First-principles data

crystal  space group  theory  remark  m_e* [m₀]
Cd3Mg2S3Se2  R3m, #160  BLYP  -  0.14
Ca2O4Si  Fddd, #70  LDA  -  0.49
Tl2FBr  R-3m  PBEsol  -  0.26
Ca3N2OZn  P4/mmm, #123  vdW-DF3-opt1  -  1.03
BInN2  P-4m2, #115  r2SCAN  -  0.18
BiCdF6Li  P3, #143  optB88-vdW  -  1.06
Rb2SbTe4Y  P2/m, #10  LDA  -  0.20
As2CaO8Sn  C2/m, #12  r2SCAN  -  0.45
CdF6In2Mn  Fm-3m, #225  PBEsol  not the ground state  0.45
Cl6SiTl2  Fm-3m, #225  LDA  -  0.42
PbSe2Te2Zn3  Cmm2, #35  r2SCAN  -  0.29
HfZr3O8  P1  r2SCAN  doubtful  1.98